Simulation summary

compound  symmetry  system  functional  remark  result
WF₆ adsorbate on clean α-quartz SiO₂(0001), siloxane-terminated  -  adsorbed as the whole molecule, 0.70 per square nanometre  r2SCAN+rVV10  -  Bader net charge on the adsorbed molecule or its fragments -0.01 e; vacuum level shift ΔE_vac due to adsorption -0.01 eV
aqueous [B(C4H4O6)(OH)]  -  trigonal planar, singlet, ligand bound by 2 alcohol O, protonated at carboxyl O ×2; ligand, in any protonation state: L-tartrate  ωB97M-V/SMD//B3LYP-D4 with no outer waters  -  IAO-derived charge on the boron atom 0.98 e; intrinsic atomic orbital charge on the L-tartrate ligand -0.70 e; intrinsic atomic orbital (IAO) charge of the hydroxo ligand -0.28 e; IAO charge on the most positive H 0.437 e
insertion GeCl₄(g) + SiCl₂(g) → GeCl₃SiCl₃(g)  -  -  transition-state theory with Eckart tunneling on ωB97M-V//ωB97X-D3(BJ)  this method missed its lab check on rates; may be far slower at low pressure  high-pressure-limit log₁₀(reaction efficiency per collision) at 100 °C -10.7; high-pressure-limit log₁₀(reaction efficiency per collision) at 200 °C -9.5; high-pressure-limit log₁₀(reaction efficiency per collision) at 300 °C -8.8; high-pressure-limit log₁₀(reaction efficiency per collision) at 400 °C -8.3
β-Si3N4  P63/m  Os on Si's site, net spin 0 μB at charge -2 and 1 μB at charge -3  r2SCAN meta-GGA  one charge is never the lowest (negative U); the spin is unsure; this method missed its lab check  (3−/2−) defect level above the top of the valence band 3.48 eV; (3−/2−) defect level below the bottom of the conduction band 1.51 eV
bare Ru(0001)  -  bis(cyclopentadienyl)ruthenium adsorbed on a full inhibitor layer of acetic acid (bound by AcOH → C2H3O2* + ½ H2; 7.6 per nm²), 1.57 nm² cell  rev-vdW-DF2//r2SCAN+rVV10  not checked against measurements  energy of molecular adsorption, with negative values meaning bound -0.32 eV
Si₄₀O₇₀ model of amorphous SiOₓ with x = 1.75  -  reaction Si-O + H2O → Si-OH + H-O of one molecule with one Si-O bond, saddle-point geometry for one typical bond, originally r(Si–O) = 1.62 Å, θ(Si–O–Si) = 127°, CN(attacked Si) = 4 O, CN(leaving O) = 2 Si  r2SCAN+rVV10  the glass is a bond-switching model  imaginary frequency ν‡ with the rest of the glass network frozen 742 cm^-1; r(Si_attacked–O_leaving) 1.97 angstrom; distance between the attacked Si and the O of the molecule 1.77 angstrom; O(molecule)–H(transferred) distance 1.20 angstrom; O···H distance (leaving atom to transferred atom) 1.20 angstrom
gaseous FeI2(CO)  -  name: carbonyldiiodoiron  ωB97M-V//ωB97X-D3(BJ)  not checked against measurements; unsure, as CCSD(T) disagrees  vertical IE 9.22 eV
amorphous In-Ga-Zn-O (In:Ga:Zn = 1:1:2)  -  O atom (neighbours Ga at 1.87 Å (which has 4 O), In at 2.09 Å (6 O), Zn at 2.12 Å (4 O), In at 2.29 Å (6 O); 3.66 Å from the defect) at interstitial H (charge -1; as H on metal; nearest metals Ga at 1.6 Å, Zn at 2.1 Å, Ga at 2.6 Å, Zn at 2.7 Å and Ga at 3.1 Å)  r2SCAN meta-GGA  not checked against measurements; a learned potential made the glass; usually not the lowest form at this charge; without the cell's charged background, about 0.2 eV higher per unit of positive charge; with the core hole its sign may differ  O 1s BE shift (initial state only) vs. mean O BE of the defect-free film -0.01 eV; initial-state ΔBE(O 1s) vs. the same atom without the defect 0.50 eV
normal Si-O bond near the amorphous SiO₂/amorphous InGaZnO₄ interface (model 2)  -  0.8 Å into the amorphous SiO2 from interface 2, total charge 0, reaction: Si-O + H2 → Si-H + H-O  r2SCAN + harmonic transition-state theory  one path at one site in one model; more than one step, with one saddle converged; only H's modes are counted, with one too many at the saddle; no tunnelling; not checked against measurements  k_H/k_D for the forward reaction at 125 °C 0.8; k_H/k_D for the forward reaction at 400 °C 1.1; k_H/k_D for the reverse reaction at 125 °C 1.5; k_H/k_D for the reverse reaction at 400 °C 1.3
dipolar dissociation (DD) channel e⁻ + IrO₂I₂ → I⁻ + [IrO₂I]⁺ + e⁻ (gas phase)  -  -  ωB97M-V//ωB97X-D3(BJ)  not checked against measurements  E_th (thermochemical, 0 K) 7.28 eV
atomic hydrogen adsorbed on molybdenum (321) with hydrogen preadsorbed at 10.8 atoms/nm²  -  1.11 nm² surface supercell  RPBE//rev-vdW-DF2  the same calculation in rev-vdW-DF2 missed its lab check on clean surfaces  ΔE_f (vs. H₂(g)) -0.23 eV; weakening of adsorption relative to the clean surface (positive if weaker) 0.46 eV
interstitial fluorine in amorphous indium gallium zinc oxide (In:Ga:Zn = 1:3:6)  -  site where it relaxes to a fluoride ion in the -1 charge state, F coordinated to Ga (1.95 Å) and Zn (2.02 Å), Fermi level at the CBM, relative to ½F₂  DD-PBE0  a learned potential made the glass; not checked against measurements; one site in one model  E_form, charge state -1 -4.25 eV